Calculated properties

Within DFT (r2SCAN), tetragonal Pt12AgZn3 (P4/mmm, tetragonal) is found to have a volume of 15.0 Å³ per atom.
Within DFT (r2SCAN), trigonal Pd2CuAl3 (P-3m1, trigonal) is found to have a volume of 13.8 Å³ per atom.
BaNiN3 (C2/m) was studied in DFT (r2SCAN), where its volume equals 19.2 Å³ per atom.
Within DFT (r2SCAN), tetragonal BaFeCoAs2 (I-4m2, tetragonal) is found to have a volume of 20.8 Å³ per atom.
triclinic Tm3CuO6 (P-1, triclinic) was studied in DFT (r2SCAN), where its volume equals 12.2 Å³ per atom.
Within DFT (r2SCAN), monoclinic NiCu2Al2 (C2/c, monoclinic) is found to have a volume of 12.2 Å³ per atom.
DyOsB2 (Pnma) was studied in DFT (r2SCAN), where its volume equals 12.4 Å³ per atom.
Within DFT (r2SCAN), CrMnRhZn (F-43m) is found to have a volume of 13.9 Å³ per atom.